Cs3RbMn2Br8 (P-3m1); r2SCAN+U+rVV10; conduction-band effective mass 0.47 m0
U$_{3}$Pd$_{20}$Si$_{6}$ (Fm$\bar{3}$m, cubic); r2SCAN; computed energy band gap 0.0 eV
Ni3Mn2Sb(PO4)6 (P1); r2SCAN+U; net magnetic moment μ 0.4 μB per atom
SrRuZnGa$_{2}$ (P4/mmm, tetragonal); r2SCAN; V/N 22 Å3/atom
V$_{3}$Zn$_{4}$ (P2$_{1}$/m, monoclinic); r2SCAN; ⟨V$_{Bader}$⟩(V) 12.6 Å³; ⟨V$_{Bader}$⟩(Zn) 14.9 Å³
Ni$_{14}$ZnAl (Amm2, orthorhombic); r2SCAN; mean Bader effective charge Q$_{B}$ of Ni -0.15 e; mean Bader effective charge Q$_{B}$ of Zn 0.04 e; mean Bader effective charge Q$_{B}$ of Al 2.02 e
TiIr$_{6}$Zn$_{5}$ (Immm, orthorhombic); r2SCAN; worst-axis ρ$_{0λ}$ 17.1 ×10⁻¹⁶ Ω m²
NbNiZn$_{2}$ (P4/mmm, tetragonal); r2SCAN; EFG V$_{zz}$ (Nb) 6.26 ×10²¹ V/m²; Nb-site field-gradient asymmetry parameter 0.00; Nb quadrupolar coupling magnitude 48.5 MHz; highest zero-field quadrupole resonance frequency of the Nb nuclei 8.08 MHz; EFG V$_{zz}$ (Ni) 0.77 ×10²¹ V/m²; Ni-site field-gradient asymmetry parameter 0.00
L21 Co$_{2}$ZnGe; r2SCAN; V/N 12 Å3/atom
Ru$_{2}$Zn$_{3}$Sn$_{2}$ (Pnma, orthorhombic); r2SCAN; real dielectric function ε$_{1}$(633 nm) 11; imaginary part of the dielectric function at 633 nm 13
C$_{8}$H$_{6}$F$_{3}$IO$_{6}$S (P$\bar{1}$, triclinic); r2SCAN+rVV10; number of electrons in occupied 2p states per C atom 2.5; centroid of the occupied C 2p PDOS (E$_{VBM}$ = 0) -4.66 eV; number of electrons in occupied 1s states per H atom 0.6; centroid of the occupied H 1s PDOS (E$_{VBM}$ = 0) -5.64 eV; number of electrons in occupied 2p states per O atom 4.8; centroid of the occupied O 2p PDOS (E$_{VBM}$ = 0) -3.36 eV
Ta$_{2}$Ir$_{3}$B$_{5}$ (Imm2, orthorhombic), 193Ir Mössbauer effect; r2SCAN; average isomer shift relative to Ir metal 0.23 mm/s
WO$_{2}$F (C2/c, monoclinic); r2SCAN+U; net magnetic moment μ 0.0 μB per atom
SrZnAl$_{3}$ (Cmcm, orthorhombic); r2SCAN; Zn quadrupolar coupling magnitude 8.97 MHz; highest zero-field quadrupole resonance frequency of the Zn nuclei 2.68 MHz
La3Rh2Ir7 (R-3m); r2SCAN; N(E$_{F}$) with SOC 0.77 per eV per atom; E$_{coh}$ (SOC) 6.18 eV per atom
Mg$_{6}$In$_{3}$Al (P$\bar{3}$m1, trigonal); r2SCAN; spectral extent of optical hyperbolicity 0.00 eV; average interband dielectric loss factor ε″ over the 800–2500 nm band 50